{"formula": "ZnMnF5", "sg": "C2/c, monoclinic", "xc": "r²SCAN+U", "remark": "elastically unstable", "elastic constant C44 [GPa]": 9.1, "elastic constant C55 [GPa]": 51.8, "elastic constant C66 [GPa]": 7.7, "elastic constant C15 [GPa]": 46.3, "elastic constant C25 [GPa]": -26.7, "elastic constant C35 [GPa]": -9.9}
{"formula": "hexagonal Y2O2S", "xc": "r²SCAN", "elastic constant C11 [GPa]": 215, "elastic constant C12 [GPa]": 91.6, "elastic constant C13 [GPa]": 79.0, "elastic constant C33 [GPa]": 211, "elastic constant C44 [GPa]": 82.6, "elastic constant C14 [GPa]": 5.8}
{"formula": "Mg4Ag2In3", "sg": "P-1, triclinic", "xc": "r²SCAN", "elastic constant C11 [GPa]": 84.0, "elastic constant C12 [GPa]": 46.6, "elastic constant C13 [GPa]": 37.6, "elastic constant C22 [GPa]": 74.7, "elastic constant C23 [GPa]": 45.5, "elastic constant C33 [GPa]": 79.5}
{"formula": "SrCa2In2Ge", "sg": "Cmcm, orthorhombic", "xc": "r²SCAN", "elastic constant C11 [GPa]": 57.6, "elastic constant C12 [GPa]": 18.8, "elastic constant C13 [GPa]": 23.7, "elastic constant C22 [GPa]": 77.2, "elastic constant C23 [GPa]": 19.2, "elastic constant C33 [GPa]": 80.4}